At the vdW-DF3-opt2 level, HfZrTi2Cu4Si8 (I4mm) shows a density of states within about 0.4 eV of the Fermi energy of 0.408 states/eV per atom.
At the hybrid DFT (HSE06) level, Ti-site Zn in Cu3Au-type TiPt$_{3}$ (1 in 8) (remark: doubtful) shows a density of states within about 0.4 eV of the Fermi energy of 0.244 states/eV per atom.
At the HISS level, Ru substituting for Fe in FePt2Sn4 (P-1) (1 in 4) shows a density of states within about 0.4 eV of the Fermi energy of 0.214 states/eV per atom, a spin polarization near the Fermi level of -0.50 %, a total spin magnetic moment of the cell of 2.873 μB and a maximum spin magnetic moment on a single atom of 3.272 μB.
According to DFT (r2SCAN), Zr$_{3}$NbFe$_{4}$P$_{4}$ (Pm, monoclinic) has a density of states within about 0.4 eV of the Fermi energy of 0.614 states/eV per atom, a G$_{Hill}$ of 134.3 GPa, a modulus of elasticity (Hill average) of 335.3 GPa, an excess enthalpy over a mechanical mixture of Pnma ZrFeP and Pnma NbFeP of 2.960 meV per atom, a Hill-averaged Poisson ratio of 0.248 and an isotropic aggregate V$_{P}$ of 7.399 km s⁻¹.
At the EV93 level, NbCu$_{4}$ (I4/m, tetragonal) shows a density of states within about 0.4 eV of the Fermi energy of 0.601 states/eV per atom.
According to LAK, BeCu$_{3}$S$_{4}$ (P$\bar{4}$3m, cubic) has a density of states within about 0.4 eV of the Fermi energy of 0.595 states/eV per atom.
At the DFT (r2SCAN) level, a neutral Hf-site vacancy (site 1 of 2) in Hf$_{3}$Ta$_{2}$C$_{5}$ (C2/m, monoclinic) (30-atom cell) shows a density of states within about 0.4 eV of the Fermi energy of 0.167 states/eV per atom.
According to DFT (r2SCAN), a neutral Ti-site vacancy (next to 4 Ni, 6 Si and 2 Ti) in HfTi$_{3}$Ni$_{3}$Si$_{5}$ (Pm, monoclinic) (24-atom cell) has a density of states within about 0.4 eV of the Fermi energy of 0.578 states/eV per atom.
At the DFT-PBEsol level, HfTiNb$_{4}$Ga$_{6}$ (C2/m, monoclinic) shows a density of states within about 0.4 eV of the Fermi energy of 0.476 states/eV per atom, a G$_{Hill}$ of 52.14 GPa, a modulus of elasticity (Hill average) of 140.0 GPa, a largest normal-mode wavenumber at the simulation cell's Brillouin-zone center of 269.5 cm-1, an excess enthalpy over a mechanical mixture of Cmmm TiNb$_{2}$Ga$_{3}$ and Cmmm HfNb$_{2}$Ga$_{3}$ of 6.490 meV per atom and a Hill-averaged Poisson ratio of 0.342.
According to PBEsol+D3(BJ), a neutral In vacancy in Au3Ag2In (P-6m2) (24-atom cell) (remark: doubtful) has a density of states within about 0.4 eV of the Fermi energy of 0.345 states/eV per atom.
According to r2SCAN+rVV10, a neutral Ge-on-Ni antisite (next to 6 Ga, 1 Ge and 6 Ni) in Ni$_{4}$Ga$_{3}$Ge (R3, rhombohedral) (32-atom cell) has a density of states within about 0.4 eV of the Fermi energy of 0.323 states/eV per atom.
According to hybrid DFT (HSE06), MnWN$_{2}$ (P6$_{3}$/mmc, hexagonal) has a density of states within about 0.4 eV of the Fermi energy of 0.108 states/eV per atom, a spin polarization near the Fermi level of 14.54 % and a maximum spin magnetic moment on a single atom of 4.101 μB.
According to DFT (LDA), PbGeSi$_{3}$ (Imm2, orthorhombic) has a density of states within about 0.4 eV of the Fermi energy of 0.071 states/eV per atom.
According to r2SCAN+rVV10, La2ScIr4Sb3 (C222) has a density of states within about 0.4 eV of the Fermi energy of 0.576 states/eV per atom.
According to hybrid DFT (HSE06), Ru6Ta3Mo3Ni4 (Fmm2) has a density of states within about 0.4 eV of the Fermi energy of 0.643 states/eV per atom.
According to DFT (r2SCAN), a neutral K vacancy (16-fold site) in K8Na3Tl13 (R-3m) (24-atom cell) (remark: doubtful: the average over energy may be far from the value at the Fermi level itself, and can even change the other way) has a density of states within about 0.4 eV of the Fermi energy of 0.488 states/eV per atom.
According to TASK, a neutral Ni-on-Pt antisite in PtPdNi$_{2}$Si$_{2}$ (P4mm, tetragonal) (24-atom cell) has a density of states within about 0.4 eV of the Fermi energy of 0.185 states/eV per atom.
According to r2SCAN+SOC, Cd substituting for Ga in La2GaTe (Cmcm) (1 in 8) has a density of states within about 0.4 eV of the Fermi energy of 0.739 states/eV per atom.
According to DFT (r2SCAN), Ba$_{2}$Ru$_{7}$O$_{18}$ (P$\bar{1}$, triclinic) (remark: doubtful) has a density of states within about 0.4 eV of the Fermi energy of 0.339 states/eV per atom, a spin polarization near the Fermi level of -14.96 % and a maximum spin magnetic moment on a single atom of 1.286 μB.
According to OFR2, Ni-site Pt (next to 6 Au and 6 Ni) in Ni$_{7}$Au$_{2}$ (P$\bar{3}$1m, trigonal) (1 in 21) has a density of states within about 0.4 eV of the Fermi energy of 1.299 states/eV per atom, a spin polarization near the Fermi level of -66.17 % and a maximum spin magnetic moment on a single atom of 0.680 μB.
At the hybrid DFT (HSE06) level, Ga substituting for Sn in YRh5SnP2 (P4/mmm) (1 in 4) shows a density of states within about 0.4 eV of the Fermi energy of 0.274 states/eV per atom.
At the DFT (LDA) level, a neutral S vacancy (site 4 of 8) in ZrWMo2S8 (P3m1) (36-atom cell) shows a density of states within about 0.4 eV of the Fermi energy of 0.241 states/eV per atom.
According to r2SCAN+SOC, Ge-site Cu (site 2 of 3) in La$_{2}$Pd$_{3}$ZnGe$_{4}$ (C222, orthorhombic) (1 in 12) has a density of states within about 0.4 eV of the Fermi energy of 0.399 states/eV per atom.
According to SG4, super-Cmcm indium antimonide has a density of states within about 0.4 eV of the Fermi energy of 0.362 states/eV per atom.
At the r2SCAN+SOC level, Sr$_{3}$Ru$_{4}$Sn$_{4}$ (I$\bar{4}$2m, tetragonal) shows a density of states within about 0.4 eV of the Fermi energy of 0.656 states/eV per atom.
At the DFT-PBEsol level, Pd5Bi2 (P-1) shows a density of states within about 0.4 eV of the Fermi energy of 0.498 states/eV per atom.
According to DFT-PBEsol, P substituting for Po in Ba2CuPoO6 (Fm-3m) (1 in 4) has a density of states within about 0.4 eV of the Fermi energy of 0.486 states/eV per atom.
According to r2SCAN-L, La2Cu3CdSn4 (P-4m2) (remark: doubtful) has a density of states within about 0.4 eV of the Fermi energy of 0.310 states/eV per atom.
According to DFT-PBEsol, a neutral V vacancy (14-fold site) in V6Ga2C (I4/mmm) (36-atom cell) (remark: doubtful: the average over energy may be far from the value at the Fermi level itself, and can even change the other way) has a density of states within about 0.4 eV of the Fermi energy of 0.803 states/eV per atom.
According to HSE06+D3(BJ), Zn substituting for Nb in 1T-NbS2 (P-3m1) (1 in 9) has a density of states within about 0.4 eV of the Fermi energy of 0.328 states/eV per atom.
According to r2SCAN+SOC, Hf-site Zr in Ba$_{3}$ScHf$_{2}$O$_{9}$ (P$\bar{3}$m1, trigonal) (1 in 4) has a density of states within about 0.4 eV of the Fermi energy of 0.615 states/eV per atom.
At the DFT-PBEsol level, a neutral O vacancy in Ba2ZrRuO6 (Fm-3m) (30-atom cell) shows a density of states within about 0.4 eV of the Fermi energy of 0.340 states/eV per atom, a spin polarization near the Fermi level of -62.97 %, a total spin magnetic moment of the cell of 6 μB and a maximum spin magnetic moment on a single atom of 1.300 μB.